According to DFT-PBEsol, Lu2VAsS8 (I-4m2) (remark: doubtful: the cell and its end members may not have kept one structure) has an energy of mixing ΔE_mix (reference states: LuVS4 and LuAsS4, both in space group I41/amd) of -0.812 meV per atom.